{"formula": "C2/m AlNbO₄(001)/P4₂/nmc ZrO₂(101) junction", "xc": "r2SCAN+rVV10 with HSE06 band edges", "valence offset (film less substrate) [eV]": 0.197, "conduction offset (film less substrate) [eV]": -0.380}
{"formula": "C2/m SrBi2O4(100) on Fm-3m MgO(100), fit 2", "xc": "r2SCAN+rVV10", "work of separation [J/m²]": 0.402, "shortest distance across [Å]": 2.30, "interface dipole [eV]": -0.246}
{"formula": "PtTe₂–1L MoSe₂ interface", "xc": "r2SCAN+rVV10", "unrelaxed work of separation [J/m²]": 0.289, "spacing [Å]": 3.51, "work function of the contact [eV]": 4.42, "change of vacuum level on adding the sheet [eV]": 0.0325}
{"formula": "Ca₃Ba/HfO₂ gate stack", "xc": "r2SCAN", "remark": "a learned potential made the glass", "work function of the parted electrode [eV]": 2.66}
{"formula": "R3̄m Th₃N₄(0001)/P6₃/mmc MoTe₂(0001) junction", "xc": "r2SCAN+rVV10 with HSE06 band edges", "valence offset (film less substrate) [eV]": 0.387, "conduction offset (film less substrate) [eV]": 1.41}
{"formula": "Fm3̄m Au(111) deposited on P4₂/mmc PtS(101)", "xc": "r2SCAN+rVV10", "remark": "this method failed a lab check: work of separation", "work of separation [J/m²]": 1.49}
{"formula": "P4/nmm CaHCl(001) on R-3m NaLuS2(10-14)", "xc": "r2SCAN+rVV10 with HSE06 band edges", "valence offset (film less substrate) [eV]": -1.21, "conduction offset (film less substrate) [eV]": 0.464}
{"formula": "Fm3̄m DyH₂(110)/P2₁/m HfS₃(001) interface", "xc": "r2SCAN+rVV10 with HSE06 band edges", "remark": "this method failed a lab check: a barrier's change between two metals on one substrate; 4f levels left out", "electron barrier [eV]": 0.290, "hole barrier [eV]": 1.65}